Calculated properties

| Crystal | Space group | System | Method | Remark | Result |
|---|---|---|---|---|---|
| CoAl | Pm-3m | under a constant hydrostatic pressure of 8 GPa, in shear on (110) along [001], other stresses relaxed, stress and strain counted from the hydrostatic state | DFT-r2SCAN | not checked against measurements; run without spin, though a magnetic state lies lower at the highest stress | theoretical strength in shear τ_th (first local maximum of the Cauchy stress) 29.6 GPa; engineering shear strain γ_m corresponding to the stress maximum 28 % |
| hydroxylated α-Al2O3(0001), with 15.3 bridging OH per nm² | - | reaction O-H* + Ge(OEt)4 → O-Ge(OEt)3* + EtOH (first ligand exchange), 1.37 nm² cell | transition-state theory on rev-vdW-DF2//r²SCAN+rVV10 | r2SCAN+rVV10 missed its lab check on barriers; the products lie above the transition state | base-10 log of the elementary-step rate constant, in s⁻¹, from the adsorbed initial state at 100 °C 10.3; base-10 log of the elementary-step rate constant, in s⁻¹, from the adsorbed initial state at 200 °C 10.8; base-10 log of the elementary-step rate constant, in s⁻¹, from the adsorbed initial state at 300 °C 11.1; base-10 log of the elementary-step rate constant, in s⁻¹, from the adsorbed initial state at 400 °C 11.4 |
| Mo substituting for one Si atom at a depth of 5.1 Å in Si/Ti-terminated Ti5Si3(0001) | - | - | rev-vdW-DF2 | - | height h of Mo above the top atoms of the bare surface -5.09 Å; Mo off-centering distance 0.25 Å; Mo–Ti NN distance 2.56 Å; Mo–Si NN distance 2.77 Å; Mo Bader charge -1.31 e; maximum host-atom displacement 0.19 Å |
| amorphous indium-zinc oxide (5:1 In:Zn) | - | In atom (neighbours O at 2.06, 2.11, 2.13 and 2.17 Å; H at 1.89 Å; nearest metal Zn at 2.99 Å; 1.89 Å from the defect) at an O vacancy holding one H (charge +1; as H on metal; the missing O was bonded to 3 In and 1 Zn; nearest metals In at 2.1 Å, In at 2.2 Å, In at 2.6 Å, Zn at 3.3 Å and In at 3.4 Å) | LAK ΔSCF on r²SCAN geometries | not checked against measurements; a learned potential made the glass; without the cell's charged background, about 0.2 eV higher per unit of positive charge | In 3d core-level shift (CLS) from the mean In binding energy in the pristine film 0.15 eV |
| hafnium zirconate | Pc, monoclinic | complex of Sc on the Hf site and N on the O site, polar orthorhombic phase, Hf and Zr in alternate (001) planes, charge +1, spin 1/2, on the O site with 2 Hf and 1 Zr at a mean 2.11 Å, about C1 symmetry, nucleus: Hf with 7 O at 2.08 to 2.29 Å, 3.1 Å from the atom with the most spin | DD-PBE0 on HSE06 geometries | - | net unpaired spin inside the atomic Voronoi polyhedron 0.009 electrons |
| C on Hf's site near the interface of monoclinic HfO2(001) on amorphous SiO2 | - | 0.4 Å into monoclinic HfO2 from interface 2, site bonded to 7 O | DFT-HSE06 | one site in one model; a metastable level; includes a wider rearrangement of the stack; involves a charge at which the stack's own anions bond to each other; this method missed its lab check; includes rebonding | optical charge-transition level (+2 → +1) above E_V of m-HfO2 5.74 eV; Franck-Condon relaxation energy in charge state +1 after the vertical transition from +2 4.60 eV; configuration-coordinate difference ΔQ between the +2 and +1 charge states 6.4 amu^½ Å |
| bare rutile SnO2(110) | - | ordered monolayer of the thiol C12H10S (R-SH → RS* + H*, R = biphenyl-4-yl, H* on a surface anion), 3.11 molecules per nm², 2 per cell | BEEF-vdW on rev-vdW-DF2 geometries | this kind of calculation missed its lab check; sensitive to the slab's thickness; such changes were mostly too negative | ΔWF upon coating (vacuum-level offset, band bending not included) -1.22 eV |
| the reactant complex of the gas-phase ligand exchange Cu(iPr-amd) + Al(N(CH3)2)3 → Cu(N(CH3)2) + Al(N(CH3)2)2(iPr-amd) | - | singlet; iPr-amd: N,N'-diisopropylacetamidinate | ωB97X-D3(BJ) | - | aluminum–nitrogen distance for the bond that the reaction forms 3.72 Å; Al–N Mayer BO (bond made in the reaction) 0.00 |
| O diffusion along the Σ5 (210)[001] symmetric tilt grain boundary in fcc Ir | - | - | RPBE | the same calculation in r2SCAN missed its lab check | energy penalty for substitutional occupancy by O relative to its most stable state there 0.17 eV; excess energy of O on an interstitial site over the most favorable O configuration there 0.00 eV |
| TaN | P-6m2 | Sn on N's site | optB86b-vdW on r²SCAN geometries | not checked against measurements; may not be converged with the cell's size | solution energy of Sn relative to bulk Sn and N2 12.12 eV |
| H-adatom-decorated Sn_W in isolated 1L 2H-WSe2 | - | - | DFT-HSE06 | - | most positive thermodynamically stable charge 1 e; lowest stable charge state -1 e |
| formation of the Cr(CO)3(N2)⁻ product ion from gas-phase Cr(CO)4(N2)⁻ by CO loss | - | - | ωB97M-V//ωB97X-D3(BJ) | not checked against measurements; the double hybrid and the other functionals disagree | dissociation energy at 0 K 1.80 eV |